Task: estimate the rSCAN result for TiWAl10 (space group P312, no. 149).
Answer: net magnetic moment μ 0.10 Bohr magnetons per atom

Q: What does LDA give for a sheet of SnSb2Te4?
A: The valence band maximum below the vacuum level is 4.98 eV.